Calculated properties

monoclinic MnO$_{7}$V$_{2}$ (space group #5) (element: H) was studied in r2SCAN, where its H insertion capacity equals 198 mAh/g and its maximum lattice strain upon complete hydrogen intercalation equals 11.3 %.